DFT results

LDA on r2SCAN+rVV10 geometries gives a free-standing (-111) film of 6 cation layers cut from monoclinic (P21/c) HfO2 (bare, doped with 1 Zr for Hf per 44 Å² cell, dopants in the middle layers) (remark: not checked against measurements) a solution energy (taking up monoclinic ZrO2 and giving off monoclinic HfO2) of -0.010 eV per Zr and a magnitude of the doping-induced change in the vacuum-level step of 0.03 eV.